LiHoP₄O₁₂ (C2/c); DFT-r2SCAN; one-dimensional r.m.s. amplitude of vibration of lithium atoms at 0 K: 0.084 Å; one-dimensional r.m.s. amplitude of vibration of holmium atoms at 0 K: 0.032 Å; one-dimensional r.m.s. amplitude of vibration of phosphorus atoms at 0 K: 0.041 Å; one-dimensional r.m.s. amplitude of vibration of oxygen atoms at 0 K: 0.059 Å
CrMoSe2S2 (P-6m2); r²SCAN+rVV10; one-dimensional r.m.s. amplitude of vibration of chromium atoms at 0 K: 0.040 Å; one-dimensional r.m.s. amplitude of vibration of molybdenum atoms at 0 K: 0.032 Å; one-dimensional r.m.s. amplitude of vibration of selenium atoms at 0 K: 0.040 Å; one-dimensional r.m.s. amplitude of vibration of sulfur atoms at 0 K: 0.045 Å
K₂CoSe₂ (Ibam); r²SCAN+rVV10; one-dimensional r.m.s. amplitude of vibration of potassium atoms at 0 K: 0.065 Å; one-dimensional r.m.s. amplitude of vibration of cobalt atoms at 0 K: 0.049 Å; one-dimensional r.m.s. amplitude of vibration of selenium atoms at 0 K: 0.049 Å
MgAlF₆ (Fm-3m); DFT-r2SCAN; one-dimensional r.m.s. amplitude of vibration of magnesium atoms at 0 K: 0.052 Å; one-dimensional r.m.s. amplitude of vibration of aluminum atoms at 0 K: 0.048 Å; one-dimensional r.m.s. amplitude of vibration of fluorine atoms at 0 K: 0.070 Å
CaAg2S2 (P-3m1); DFT-r2SCAN; one-dimensional r.m.s. amplitude of vibration of silver atoms at 0 K: 0.052 Å; one-dimensional r.m.s. amplitude of vibration of calcium atoms at 0 K: 0.053 Å; one-dimensional r.m.s. amplitude of vibration of sulfur atoms at 0 K: 0.053 Å
wurtz-stannite Ag₂CdSiS₄; DFT-r2SCAN; one-dimensional r.m.s. amplitude of vibration of silver atoms at 0 K: 0.056 Å; one-dimensional r.m.s. amplitude of vibration of cadmium atoms at 0 K: 0.048 Å; one-dimensional r.m.s. amplitude of vibration of silicon atoms at 0 K: 0.049 Å; one-dimensional r.m.s. amplitude of vibration of sulfur atoms at 0 K: 0.054 Å
AlB2-type ZrB₂; DFT-r2SCAN; one-dimensional r.m.s. amplitude of vibration of zirconium atoms at 0 K: 0.029 Å; one-dimensional r.m.s. amplitude of vibration of boron atoms at 0 K: 0.052 Å
Ba3Sr2CaTe6 (C2/m); r²SCAN+rVV10; one-dimensional r.m.s. amplitude of vibration of barium atoms at 0 K: 0.041 Å; one-dimensional r.m.s. amplitude of vibration of strontium atoms at 0 K: 0.045 Å; one-dimensional r.m.s. amplitude of vibration of calcium atoms at 0 K: 0.058 Å; one-dimensional r.m.s. amplitude of vibration of tellurium atoms at 0 K: 0.042 Å
HfZrO₄ (I4₁md); DFT-r2SCAN; one-dimensional r.m.s. amplitude of vibration of hafnium atoms at 0 K: 0.029 Å; one-dimensional r.m.s. amplitude of vibration of zirconium atoms at 0 K: 0.034 Å; one-dimensional r.m.s. amplitude of vibration of oxygen atoms at 0 K: 0.055 Å
Sr₂Bi₂O₅ (P2₁/c); DFT-r2SCAN; one-dimensional r.m.s. amplitude of vibration of strontium atoms at 0 K: 0.043 Å; one-dimensional r.m.s. amplitude of vibration of bismuth atoms at 0 K: 0.032 Å; one-dimensional r.m.s. amplitude of vibration of oxygen atoms at 0 K: 0.065 Å
Bi₆O₈S (R-3); DFT-r2SCAN; one-dimensional r.m.s. amplitude of vibration of bismuth atoms at 0 K: 0.035 Å; one-dimensional r.m.s. amplitude of vibration of oxygen atoms at 0 K: 0.066 Å; one-dimensional r.m.s. amplitude of vibration of sulfur atoms at 0 K: 0.064 Å
MgBeSe₂ (I-42d); DFT-r2SCAN; one-dimensional r.m.s. amplitude of vibration of magnesium atoms at 0 K: 0.059 Å; one-dimensional r.m.s. amplitude of vibration of beryllium atoms at 0 K: 0.070 Å; one-dimensional r.m.s. amplitude of vibration of selenium atoms at 0 K: 0.042 Å
LuBi2O4Cl (P4/mmm); DFT-r2SCAN; one-dimensional r.m.s. amplitude of vibration of lutetium atoms at 0 K: 0.031 Å; one-dimensional r.m.s. amplitude of vibration of bismuth atoms at 0 K: 0.029 Å; one-dimensional r.m.s. amplitude of vibration of oxygen atoms at 0 K: 0.055 Å; one-dimensional r.m.s. amplitude of vibration of chlorine atoms at 0 K: 0.064 Å
AlVSbO6 (P42nm); r²SCAN+U; one-dimensional r.m.s. amplitude of vibration of aluminum atoms at 0 K: 0.043 Å; one-dimensional r.m.s. amplitude of vibration of vanadium atoms at 0 K: 0.035 Å; one-dimensional r.m.s. amplitude of vibration of antimony atoms at 0 K: 0.028 Å; one-dimensional r.m.s. amplitude of vibration of oxygen atoms at 0 K: 0.050 Å
CeNF (P4/nmm); DFT-r2SCAN; one-dimensional r.m.s. amplitude of vibration of cerium atoms at 0 K: 0.030 Å; one-dimensional r.m.s. amplitude of vibration of nitrogen atoms at 0 K: 0.056 Å; one-dimensional r.m.s. amplitude of vibration of fluorine atoms at 0 K: 0.065 Å
RbSmP₄O₁₂ (C2/c); DFT-r2SCAN; one-dimensional r.m.s. amplitude of vibration of rubidium atoms at 0 K: 0.057 Å; one-dimensional r.m.s. amplitude of vibration of samarium atoms at 0 K: 0.032 Å; one-dimensional r.m.s. amplitude of vibration of phosphorus atoms at 0 K: 0.042 Å; one-dimensional r.m.s. amplitude of vibration of oxygen atoms at 0 K: 0.061 Å
Sc₂S₃ (C2/c); DFT-r2SCAN; one-dimensional r.m.s. amplitude of vibration of scandium atoms at 0 K: 0.047 Å; one-dimensional r.m.s. amplitude of vibration of sulfur atoms at 0 K: 0.051 Å
zircon DyVO₄; DFT-r2SCAN; one-dimensional r.m.s. amplitude of vibration of dysprosium atoms at 0 K: 0.030 Å; one-dimensional r.m.s. amplitude of vibration of vanadium atoms at 0 K: 0.036 Å; one-dimensional r.m.s. amplitude of vibration of oxygen atoms at 0 K: 0.060 Å
MnAu4 (I4/m); DFT-r2SCAN; one-dimensional r.m.s. amplitude of vibration of manganese atoms at 0 K: 0.047 Å; one-dimensional r.m.s. amplitude of vibration of gold atoms at 0 K: 0.034 Å
InAl₂P₃ (Cc); DFT-r2SCAN; one-dimensional r.m.s. amplitude of vibration of indium atoms at 0 K: 0.040 Å; one-dimensional r.m.s. amplitude of vibration of aluminum atoms at 0 K: 0.051 Å; one-dimensional r.m.s. amplitude of vibration of phosphorus atoms at 0 K: 0.048 Å
Ca2Bi (I4/mmm); r²SCAN+rVV10; one-dimensional r.m.s. amplitude of vibration of calcium atoms at 0 K: 0.057 Å; one-dimensional r.m.s. amplitude of vibration of bismuth atoms at 0 K: 0.036 Å
ZnIn₂SnSb₄ (I-42m); r²SCAN+rVV10; one-dimensional r.m.s. amplitude of vibration of zinc atoms at 0 K: 0.051 Å; one-dimensional r.m.s. amplitude of vibration of indium atoms at 0 K: 0.043 Å; one-dimensional r.m.s. amplitude of vibration of tin atoms at 0 K: 0.041 Å; one-dimensional r.m.s. amplitude of vibration of antimony atoms at 0 K: 0.041 Å
VP4 (C2/c); DFT-r2SCAN; one-dimensional r.m.s. amplitude of vibration of vanadium atoms at 0 K: 0.040 Å; one-dimensional r.m.s. amplitude of vibration of phosphorus atoms at 0 K: 0.045 Å
EuB2O4 (Pbcn); DFT-r2SCAN; one-dimensional r.m.s. amplitude of vibration of europium atoms at 0 K: 0.036 Å; one-dimensional r.m.s. amplitude of vibration of boron atoms at 0 K: 0.056 Å; one-dimensional r.m.s. amplitude of vibration of oxygen atoms at 0 K: 0.063 Å